LDA gives the high-k/metal gate stack of TiN over 1.8 nm HfO2 over 0.7 nm SiO2 with 1 N incorporated in the oxygen plane a VT of -0.175 V, a base-10 logarithm of the gate leakage current density of -1.88 A/cm², an areal carrier density in the channel of 14.1 10¹²/cm², an effective work function of 4.03 eV and a work per unit area to separate the interface into two free surfaces of 6.01 J m⁻².
r2SCAN gives TiC metal gate on 1.8 nm HfO2 over a 0.7 nm SiO2 interfacial layer (vacant sites: 3 in the O plane, 4 in the contact plane) a VT of 0.841 V, a base-10 logarithm of the gate leakage current density of -8.64 A/cm², an areal carrier density in the channel of 0.00364 10¹²/cm² and an effective work function of 5.05 eV.